Computed values

An O atom (neighbours Ga at 1.82 Å (which has 4 O), Ga at 1.97 Å (6 O), Ga at 1.98 Å (5 O)) in am-Ga2O3 (quenched sample no. 5, free of defects, convolved with a 1 eV broadening function, energies calibrated on the observed peak of ZnO) was studied in r2SCAN with a full core hole (remark: not checked against measurements; a learned potential made the glass), where its peak cross-section of the O K-edge absorption (1st of 4 peaks) equals 1.11 Mb, its peak cross-section of the O K-edge absorption (2nd of 4 peaks) equals 0.75 Mb, its peak cross-section of the O K-edge absorption (3rd of 4 peaks) equals 0.71 Mb and its peak cross-section of the O K-edge absorption (4th of 4 peaks) equals 0.36 Mb.

An O atom (neighbours Ga at 1.90 Å (which has 4 O), Ga at 1.93 Å (5 O), In at 2.06 Å (4 O); 2.32 Å from the defect) at an O vacancy (charge +2; the missing O was bonded to 1 In, 1 Ga and 1 Zn; nearest metals Ga at 2.1 Å, In at 2.4 Å, Zn at 2.4 Å, Zn at 2.8 Å and In at 3.2 Å) in low-density a-InGaZnO4 (ρ = 5.24 g/cm³) (broadening width 1 eV, energies corrected to reproduce the experimental peak in ZnO) was studied in LAK with a full core hole on r2SCAN geometries (remark: not checked against measurements; a learned potential made the glass), where its peak cross-section of the O K-edge absorption (the only peak) equals 1.07 Mb.

An O atom (neighbours Ga at 1.84 Å (which has 4 O), Ga at 1.89 Å (4 O), Zn at 2.03 Å (4 O)) in amorphous GaZnO_x (Ga/Zn = 1/1) (quenched sample no. 8, free of defects, convolved with a 1 eV broadening function, energies calibrated on the observed peak of ZnO) was studied in r2SCAN with a full core hole (remark: not checked against measurements; a learned potential made the glass), where its peak cross-section of the O K-edge absorption (1st of 3 peaks) equals 1.32 Mb, its peak cross-section of the O K-edge absorption (2nd of 3 peaks) equals 1.01 Mb and its peak cross-section of the O K-edge absorption (3rd of 3 peaks) equals 0.42 Mb.

An O atom (neighbours Ga at 1.82 Å (which has 4 O), Ga at 1.85 Å (5 O), In at 2.22 Å (6 O)) in amorphous InGaZnO_x (In/Ga/Zn molar ratio 2/3/1) (quenched sample no. 3, free of defects, convolved with a 1 eV broadening function, energies calibrated on the observed peak of ZnO) was studied in r2SCAN with a full core hole (remark: not checked against measurements; a learned potential made the glass), where its peak cross-section of the O K-edge absorption (1st of 2 peaks) equals 0.95 Mb and its peak cross-section of the O K-edge absorption (2nd of 2 peaks) equals 1.01 Mb.

An O atom (neighbours Ga at 1.87 Å (which has 4 O), Ga at 1.90 Å (4 O), Ga at 1.92 Å (4 O)) in amorphous GaZnO_x (Ga/Zn = 1/5) (quenched sample no. 7, free of defects, convolved with a 1 eV broadening function, energies calibrated on the observed peak of ZnO) was studied in r2SCAN with half a core hole (remark: not checked against measurements; a learned potential made the glass), where its peak cross-section of the O K-edge absorption (1st of 3 peaks) equals 1.18 Mb, its peak cross-section of the O K-edge absorption (2nd of 3 peaks) equals 0.88 Mb and its peak cross-section of the O K-edge absorption (3rd of 3 peaks) equals 0.55 Mb.

Within r2SCAN with half a core hole, an O atom (of a hydroxyl; neighbours Zn at 1.98 Å (which has 4 O), Zn at 2.05 Å (4 O), Zn at 2.08 Å (4 O); H at 0.997 Å; 1.0 Å from the defect) at interstitial H (charge +1; as a hydroxyl; nearest metals Zn at 2.4 Å, Zn at 2.4 Å, Zn at 2.5 Å, Ga at 2.6 Å and Zn at 2.6 Å) in amorphous InGaZnO_x (In/Ga/Zn molar ratio 1/3/6) (broadening width 1 eV, energies corrected to reproduce the experimental peak in ZnO) (remark: not checked against measurements; a learned potential made the glass) is found to have a peak cross-section of the O K-edge absorption (1st of 4 peaks) of 0.84 Mb, a peak cross-section of the O K-edge absorption (2nd of 4 peaks) of 1.22 Mb, a peak cross-section of the O K-edge absorption (3rd of 4 peaks) of 1.04 Mb and a peak cross-section of the O K-edge absorption (4th of 4 peaks) of 0.60 Mb.

Within r2SCAN with half a core hole, an O atom (neighbours Ga at 1.82 Å (which has 4 O), Zn at 1.97 Å (5 O), In at 2.13 Å (6 O)) in amorphous In-Ga-Zn oxide (In:Ga:Zn = 3:2:1) (defect-free, quenched sample 2, 1 eV broadening, energy scale calibrated to ZnO's measured peak) (remark: not checked against measurements; a learned potential made the glass) is found to have a peak cross-section of the O K-edge absorption (1st of 2 peaks) of 0.99 Mb and a peak cross-section of the O K-edge absorption (2nd of 2 peaks) of 1.40 Mb.

Within r2SCAN with half a core hole, an O atom (of a hydroxyl; neighbours Zn at 2.03 Å (which has 4 O), In at 2.22 Å (5 O), Ga at 2.27 Å (5 O); H at 0.975 Å; 0.98 Å from the defect) at interstitial H (charge +1; as a hydroxyl; nearest metals Zn at 2.2 Å, Zn at 2.4 Å, In at 2.6 Å, Zn at 2.6 Å and Ga at 2.9 Å) in amorphous In-Ga-Zn oxide (In:Ga:Zn = 1:3:2) (1 eV broadening, energy scale calibrated to ZnO's measured peak) (remark: not checked against measurements; a learned potential made the glass) is found to have a peak cross-section of the O K-edge absorption (1st of 3 peaks) of 0.82 Mb, a peak cross-section of the O K-edge absorption (2nd of 3 peaks) of 1.47 Mb and a peak cross-section of the O K-edge absorption (3rd of 3 peaks) of 0.51 Mb.

The mean spectrum of 8 random O atoms in amorphous InGaZnO_x (In/Ga/Zn molar ratio 1/2/1) (quenched sample no. 8, free of defects, convolved with a 1 eV broadening function, energies calibrated on the observed peak of ZnO) was studied in r2SCAN with a full core hole (remark: not checked against measurements; a learned potential made the glass), where its peak cross-section of the O K-edge absorption (the only peak) equals 1.04 Mb.

Within LAK with a full core hole on r2SCAN geometries, an O atom (neighbours Ga at 1.85 Å (which has 4 O), Zn at 1.97 Å (4 O), Zn at 2.02 Å (4 O), Zn at 2.12 Å (5 O)) in amorphous GaZnO_x (Ga/Zn = 1/2) (quenched sample no. 6, free of defects, convolved with a 1 eV broadening function, energies calibrated on the observed peak of ZnO) (remark: not checked against measurements; a learned potential made the glass) is found to have a peak cross-section of the O K-edge absorption (1st of 3 peaks) of 0.94 Mb, a peak cross-section of the O K-edge absorption (2nd of 3 peaks) of 0.77 Mb and a peak cross-section of the O K-edge absorption (3rd of 3 peaks) of 0.69 Mb.

An O atom (neighbours In at 2.05 Å (which has 4 O), In at 2.15 Å (5 O), In at 2.25 Å (5 O), In at 2.38 Å (6 O); 2.63 Å from the defect) at an O vacancy (charge +2; the missing O was bonded to 2 In and 2 Zn; nearest metals Zn at 2.3 Å, In at 2.4 Å, In at 2.4 Å, Zn at 2.7 Å and In at 3.8 Å) in amorphous In-Zn oxide (In:Zn = 5:1) (1 eV broadening, energy scale calibrated to ZnO's measured peak) was studied in r2SCAN with half a core hole (remark: not checked against measurements; a learned potential made the glass), where its peak cross-section of the O K-edge absorption (1st of 3 peaks) equals 1.07 Mb, its peak cross-section of the O K-edge absorption (2nd of 3 peaks) equals 0.66 Mb and its peak cross-section of the O K-edge absorption (3rd of 3 peaks) equals 0.73 Mb.

Within LAK with a full core hole on r2SCAN geometries, an O atom (neighbours In at 2.13 Å (which has 5 O), In at 2.13 Å (6 O), In at 2.14 Å (6 O), In at 2.35 Å (5 O)) in amorphous InGaZnO_x (In/Ga/Zn molar ratio 3/1/1) (quenched sample no. 8, free of defects, convolved with a 1 eV broadening function, energies calibrated on the observed peak of ZnO) (remark: not checked against measurements; a learned potential made the glass) is found to have a peak cross-section of the O K-edge absorption (1st of 2 peaks) of 1.12 Mb and a peak cross-section of the O K-edge absorption (2nd of 2 peaks) of 0.81 Mb.